tetragonal RbICl₄ (#140) was studied in r2SCAN+rVV10, where its closest I–Cl contact distance equals 2.52 Å and its closest Rb–Cl contact distance equals 3.29 Å.